DFT results

DFT-r2SCAN predicts that a neutral In-on-Co antisite in LaCoIn5 in P4/mmm (28-atom cell, from the pure elements) has a defect formation energy of 0.6 eV.
PET-OMAD-S (machine-learned potential) gives a neutral hydrogen interstitial defect in hexagonal ZrTa2AlC2 in P6_3/mmc (48-atom cell, from the pure elements) a defect formation energy of 0.1 eV.
DFT-r2SCAN predicts that a neutral silicon antisite on the carbon site (site 3 of 3) in orthorhombic Mo4C3Si in Pmm2 (32-atom cell, from the pure elements) has a defect formation energy of 0.5 eV.
rev-vdW-DF2 gives a neutral missing palladium atom (site 3 of 3) in monoclinic Pd3NiSi4 in Pm (32-atom cell, from the pure elements) (remark: doubtful: it includes the strain energy of another functional's geometry) a defect formation energy of 1.8 eV.
rev-vdW-DF2 predicts that a neutral iridium antisite on the aluminum site in hexagonal Ta2IrAl3 in P6_3/mmc (36-atom cell, from the pure elements) (remark: doubtful: it includes the strain energy of another functional's geometry) has a defect formation energy of -0.3 eV.
SevenNet-0 (machine-learned potential) predicts that a neutral Pd vacancy (14-fold site) in YPd4Al3 in R-3m (32-atom cell, from the pure elements) has a defect formation energy of 1.9 eV.
PET-OMat-S (machine-learned potential) predicts that a neutral missing yttrium atom in cubic Y2ZnIn in Fm-3m (32-atom cell, from the pure elements) has a defect formation energy of 1.8 eV.
DFT-HSE06 gives a neutral gold antisite on the zinc site in tetragonal Au2Zn2In in I4/mmm (25-atom cell, from the pure elements) (remark: doubtful: it includes the strain energy of another functional's geometry) a defect formation energy of 0.3 eV.
DFT-PBEsol predicts that the neutral oxygen self-interstitial in orthorhombic Hf2GeSiO8 in Cmmm (24-atom cell, from the pure elements) has a defect formation energy of 1.1 eV.
PET-OMat-S (machine-learned potential) gives a neutral Fe-on-Ru antisite in HfRuFeGa in F-43m (32-atom cell, from the pure elements) a defect formation energy of 0.6 eV.
PET-OMAD-S (machine-learned potential) gives a neutral B vacancy (next to 1 N) in GaB2NAs2 in P3m1 (54-atom cell, from the pure elements) a defect formation energy of 2.6 eV.
DFT-PBEsol predicts that a neutral Nb vacancy in Mg2NbRh4In in P4/mmm (32-atom cell, from the pure elements) has a defect formation energy of 3.4 eV.
DFT-PBEsol gives a neutral iridium antisite on the cobalt site (next to 12 Co) in cubic IrCo7 in Fm-3m (32-atom cell, Ir-rich) a defect formation energy of 0.3 eV.
DFT-r2SCAN gives a neutral sodium antisite on the indium site (site 1 of 2) in rhombohedral NaIn2BiI6 in R3 (30-atom cell, from the pure elements) a defect formation energy of -1.8 eV.
DFT-HSE06 gives a neutral Al interstitial in In3AlP2Sb2 in Fmm2 (32-atom cell, from the pure elements) (remark: doubtful: it includes the strain energy of another functional's geometry) a defect formation energy of 2.4 eV.
MS0 predicts that a neutral nickel antisite on the magnesium site in cubic Mg6NiO8 in Fm-3m (30-atom cell, from the pure elements) (remark: doubtful: it includes the strain energy of another functional's geometry) has a defect formation energy of 3.3 eV.